Simulation summary

Within DFT-r2SCAN, In2GaAlO6 in R3 is found to have a calculated direct band gap of 2.975 eV.